## orthorhombic GaAl2PSb2 (space group Imm2), (100) face, 8.4 Å film
hybrid DFT (HSE06) results
specific surface energy: 0.6 J m⁻²

## Ca2AgGaN (space group P21/m), (001) surface, 22.1 Å film
DFT (r2SCAN) results
specific surface energy: 0.6 J m⁻²

## Y2ZrSb3 (space group I4/mmm), (001) surface, 9.0 Å film
MACE-MPA-0 (machine-learned potential) results
specific surface energy: 0.5 J m⁻²

## tetragonal Nb2AlSb3 (space group P-4m2), neutral Sb self-interstitial, 24-atom cell
BLYP results
N(E) within ~0.4 eV of EF: 0.391 states/eV per atom

## manganese aluminum, slab model of the (100) surface, about 8 Å thick (on the ordered crystal's own axes)
DFT (r2SCAN) results
N(E) within ~0.2 eV of EF: 0.543 states/eV per atom
spin polarisation in the vicinity of the Fermi level: -28.16 %
highest spin moment of any atom: 3.580 μ_B

## rhombohedral cadmium cyanamide (space group R-3m), (10-10) face, 5.1 Å film
r2SCAN+D3(BJ) results
work function Φ: 4.8 eV

## trigonal TiMoCN (space group P-3m1), neutral Ti vacancy (next to 6 N), 32-atom cell, from the pure elements
DFT (LDA) results
remark: doubtful: it includes the strain energy of another functional's geometry
ΔEf: 3.4 eV

## tetragonal YScIn2N4 (space group P4mm), (110) face, 4.7 Å film
DFT (LDA) results
remark: doubtful: it includes the strain energy of another functional's geometry
specific surface energy: 1.1 J m⁻²

## trigonal germanium telluride (space group P3m1), nanosheet, 3 layers
r2SCAN+rVV10 results
mean distance to the closest neighbouring atom: 2.737 Å
vertical distance between the top and bottom atoms: 11.01 Å
average spacing between neighboring layers: 4.736 Å

## rhombohedral zirconium dibromide (space group R-3), (10-11) face, 14.5 Å film
hybrid DFT (HSE06) results
remark: doubtful: it includes the strain energy of another functional's geometry
specific surface energy: -0.2 J m⁻²

## orthorhombic Y2Zn3Ge (space group Fmmm), neutral Ne at an interstitial site, 36-atom cell
DFT (r2SCAN) results
max. displacement of host atoms: 0.589 Å

## trigonal Mo2VSe2Te4 (space group P3m1), neutral Se-on-Te antisite defect (site 1 of 4), 36-atom cell
DFT (r2SCAN) results
remark: doubtful: the moment doesn't fit the electron count, so bands are partly filled on this k-mesh
M_tot per cell: 4.397 μ_B
highest spin moment of any atom: 1.265 μ_B

## monoclinic CdHg4ZnS6 (space group Cm), neutral Zn self-interstitial, 36-atom cell, from the pure elements
DFT (r2SCAN) results
ΔEf: 1.7 eV

## orthorhombic RuCoCu4Au3 (space group Imm2)
PBEsol+DMFT results
maximum long-time d-shell magnetic moment in the paramagnetic phase: 1.519 μ_B
largest instantaneous d-electron local moment: 1.820 μ_B
effective mass enhancement: 3.378

## monoclinic Ba2N2F (space group C2/c), (010) face, 4.1 Å film
DFT (PBEsol) results
theoretical electronic band gap: 0.0 eV

## tetragonal Nb3Si2 (space group P4/mbm), (101) face, 7.7 Å film
SevenNet-l3i5 (machine-learned potential) results
specific surface energy: 2.6 J m⁻²